Calculated properties

With DFT (r2SCAN), we obtain for Rh3Bi (Pm-3m) an average QTAIM atomic volume of Rh of 15.7 Å^3 and an average QTAIM atomic volume of Bi of 16.8 Å^3.
With r²SCAN+rVV10, we obtain for AgH3F6 (P-1) an average QTAIM atomic volume of Ag of 13.2 Å^3, an average QTAIM atomic volume of H of 1.0 Å^3 and an average QTAIM atomic volume of F of 14.9 Å^3.